First-principles data

Formula, Case, Method, Remark, Activation barrier (from the adsorbed state) [eV], Transition-state energy (relative to the separated reactants) [eV], Reverse barrier (from the adsorbed products) [eV], "Overall barrier (largest rise from any state to a later one, desorption included) [eV]"
α-cristobalite SiO2(101) with 4.9 single silanols per nm², "reaction Zr-O-H* + Zr(NMe2)4 → Zr-O-Zr(NMe2)3* + HNMe2 (next cycle's ligand exchange; following O-H* + ZrCl4 → O-ZrCl3* + HCl and then O-ZrCl3* + H2O → O-ZrCl2(OH)* + HCl and then O-ZrCl2(OH)* + H2O → O-ZrCl(OH)2* + HCl and then O-ZrCl(OH)2* + H2O → O-Zr(OH)3* + HCl; the grafted Zr is bonded to one O and one OH of the surface), 1.63 nm² cell", rev-vdW-DF2//r2SCAN+rVV10, r2SCAN+rVV10 missed its lab check on barriers, 0.09, -1.76, 0.96, 1.28